DFT results

Mg3TeO6 [R-3]
functional: DFT-HSE06
HSE06 birefringence at 193 nm: 0.018
HSE06 refractive index at 193 nm: 2.08

CoGa2S4 [I-4]
functional: DFT-HSE06
HSE06 birefringence at 193 nm: 0.033
HSE06 refractive index at 193 nm: 2.78

MoCs3F6 [Fm-3m]
functional: DFT-HSE06
HSE06 birefringence at 193 nm: 0.000
HSE06 refractive index at 193 nm: 1.62

LiCrSi2O6 [C2/c]
functional: DFT-HSE06
HSE06 birefringence at 193 nm: 0.064
HSE06 refractive index at 193 nm: 2.10

FeLaSrO4 [I4mm]
functional: DFT-HSE06
HSE06 birefringence at 193 nm: 0.153
HSE06 refractive index at 193 nm: 2.18

huntite-type GdCr3B4O12
functional: DFT-HSE06
HSE06 birefringence at 193 nm: 0.185
HSE06 refractive index at 193 nm: 2.26

calcite-type FeBO3
functional: DFT-HSE06
HSE06 birefringence at 193 nm: 0.165
HSE06 refractive index at 193 nm: 1.63

CrKCs2Cl6 [Fm-3m]
functional: DFT-HSE06
HSE06 birefringence at 193 nm: 0.009
HSE06 refractive index at 193 nm: 2.09